DFT results

We ran r²SCAN+rVV10 on BaTeS₃ (Pnma, no. 62) and found that its G is 17 GPa and its Young's modulus (Y) is 44 GPa. When ScVSi (Pmmn) is calculated with r²SCAN+rVV10, the G is 62 GPa and the Young's modulus (Y) is 158 GPa. We ran r²SCAN+U on K₂MnO₄ (Pnma, no. 62) and found that its G is 14 GPa and its Young's modulus (Y) is 36 GPa. We ran r²SCAN on CoSn-type NiIn and found that its G is 59 GPa and its Young's modulus (Y) is 151 GPa. When Ti₄N (Pmna, no. 53) is calculated with r²SCAN, the G is 74 GPa and the Young's modulus (Y) is 191 GPa. When MgCo₁₆Ru₄₇ (Cm, no. 8) is calculated with r²SCAN, the G is 154 GPa and the Young's modulus (Y) is 389 GPa. We ran r²SCAN+rVV10 on Sb₄Se₃S₃ (P2₁/m, no. 11) and found that its G is 14 GPa and its Young's modulus (Y) is 36 GPa. When BiSb₃S₆ (P2₁/m, no. 11) is calculated with r²SCAN+rVV10, the G is 18 GPa and the Young's modulus (Y) is 45 GPa. We ran r²SCAN on Fe₂Be₃B (R3̄m, no. 166) and found that its G is 187 GPa and its Young's modulus (Y) is 420 GPa. When BaBrCl (P4/nmm) is calculated with r²SCAN+rVV10, the G is 14 GPa and the Young's modulus (Y) is 38 GPa. When GdBrF₂ (R3̄m, no. 166) is calculated with r²SCAN, the G is 14 GPa and the Young's modulus (Y) is 37 GPa. We ran r²SCAN on RbZnP (P6₃/mmc, no. 194) and found that its G is 28 GPa and its Young's modulus (Y) is 69 GPa. When Ba₂TiO₄ (I4/mmm, no. 139) is calculated with r²SCAN+rVV10, the G is 59 GPa and the Young's modulus (Y) is 152 GPa. We ran r²SCAN on NiRhAs₆ (Pmmn, no. 59) and found that its G is 69 GPa and its Young's modulus (Y) is 172 GPa. When Bi₃SbSe₆ (R3m, no. 160) is calculated with r²SCAN+rVV10, the G is 21 GPa and the Young's modulus (Y) is 52 GPa. We ran r²SCAN on Dy2Fe14Al3 (R3m) and found that its G is 62 GPa and its Young's modulus (Y) is 158 GPa. We ran r²SCAN on Hf2CoAl8 (P4/mmm) and found that its G is 81 GPa and its Young's modulus (Y) is 199 GPa. We ran r²SCAN+D4 on ZrSeS (P3m1, no. 156) and found that its G is 22 GPa and its Young's modulus (Y) is 54 GPa. We ran r²SCAN+rVV10 on BaCu2SnSe4 (Ama2) and found that its G is 23 GPa and its Young's modulus (Y) is 58 GPa. When Ca₃Os₄Si₄ (I4̄3m, no. 217) is calculated with r²SCAN, the G is 62 GPa and the Young's modulus (Y) is 162 GPa. When Cu₁₆Ga₁₅MoSe₂₄S₈ (P1, no. 1) is calculated with r²SCAN, the G is 33 GPa and the Young's modulus (Y) is 86 GPa. When Sc₅Hf₃N₈ (R3̄m, no. 166) is calculated with GGA-PBEsol, the G is 184 GPa and the Young's modulus (Y) is 438 GPa. When LaBi₃Te₆ (P2₁/m, no. 11) is calculated with r²SCAN+rVV10, the G is 14 GPa and the Young's modulus (Y) is 36 GPa. We ran r²SCAN+rVV10 on ScIn₃S₆ (Pm, no. 6) and found that its G is 18 GPa and its Young's modulus (Y) is 47 GPa. We ran r²SCAN+rVV10 on CuGePS (Pca21) and found that its G is 47 GPa and its Young's modulus (Y) is 119 GPa. When BaCu₂BiSb (P4/nmm, no. 129) is calculated with r²SCAN+rVV10, the G is 29 GPa and the Young's modulus (Y) is 74 GPa. When Dy₃CoO₆ (Cmc2₁, no. 36) is calculated with r²SCAN, the G is 61 GPa and the Young's modulus (Y) is 160 GPa. When Sc3SnN2 (P63/mmc) is calculated with r²SCAN, the G is 99 GPa and the Young's modulus (Y) is 240 GPa. When Si3C (P-4m2) is calculated with r²SCAN+rVV10, the G is 94 GPa and the Young's modulus (Y) is 228 GPa. We ran r²SCAN on La₂Pd₅Zn₅ (Pmmm, no. 47) and found that its G is 35 GPa and its Young's modulus (Y) is 96 GPa. When half-Heusler LiGaSn is calculated with r²SCAN+rVV10, the G is 39 GPa and the Young's modulus (Y) is 93 GPa. We ran r²SCAN+rVV10 on Ce₄OsIr (C2/c, no. 15) and found that its G is 20 GPa and its Young's modulus (Y) is 52 GPa.